Formula & Symmetry & Method & Formation energy [eV/atom] & measured \\
\hline
Sc2Se2S & R-3m, no. 166 & rev-vdW-DF2 & -1.79 & - \\
Co2Si-type Ni2Ge & - & DFT-r2SCAN & -0.26 & formation enthalpy = -110.1 kJ/mol \\